zinc-blende GaP [F-43m], vacancy of Ga next to interstitial H, charge 0, spin 1, about C3v symmetry, nucleus: P with 4 Ga at 2.36 to 2.38 Å, 3.91 Å from the atom with the most spin, mean of 6 alike by DD-PBE0 on HSE06 geometries (remark: the isotropic part lacks core polarization) → isotropic ³¹P hyperfine coupling a 11.6 MHz, axial ³¹P hyperfine coupling b (A∥ = a + 2b) 8.84 MHz